DFT results

Compound	Symmetry	Case	Method	Remark	Result
RbAlSiO4	P63	-1.5% uniaxial strain along [11-20]	DFT (PBE)	-	average electron effective mass 0.46 m_0
ordered PbTe0.5S0.5	R-3m	under biaxial strain of +1.5% in the (0001) plane	DFT (PBE)	without LO-TO splitting	highest optical phonon frequency at Γ 155 cm-1
ordered WSe1.5Te0.5	Pmc2_1	-	PBE+D3(BJ)	-	mh* (harmonic average over directions) 0.969 m_0; energy per atom referenced to the Pmn21 atomic arrangement -1.025 meV per atom
VCo2PdSi2	P2_1/m	-	DFT-LDA	-	calculated band gap 0.0 eV